DFT results

- Cu [Fm-3m], adsorbed atomic B on the (100) surface, unreconstructed, with the step along [011], on the vicinal (9 -1 1) surface with terraces 11.4 Å wide, one B per 7.6 Å of step, with B at the step, bonded to 2 Cu of the step's foot, 2 Cu of the terrace and 1 Cu of the step's edge: r2SCAN+rVV10 on rescaled PBEsol geometries (remark: not checked against measurements) E − E(most stable terrace site) -0.04 eV
- Al [No. 225], adsorbed atomic C on the (111) surface, unreconstructed, with the B step (close-packed, with a triangular microfacet), on the vicinal (332) surface with terraces 13.1 Å wide, one C per 8.5 Å of step, with C at the step, bonded to 1 Al of the terrace, 1 Al of the step's edge and 2 Al of the step's foot: r2SCAN+rVV10 on rescaled PBEsol geometries (remark: not checked against measurements; sensitive to the k-mesh) E − E(most stable terrace site) -0.30 eV
- Ru [No. 194], adsorbed atomic Br on the (0001) surface, unreconstructed, with the A step (close-packed, with a square microfacet), on the vicinal (01-19) surface with terraces 10.5 Å wide on average, between A and B steps in turn, one Br per 8.1 Å of step, with Br in the terrace's middle, in an hcp hollow, bonded to 3 Ru of the terrace: PBEsol (remark: not checked against measurements) E − E(most stable terrace site) 0.08 eV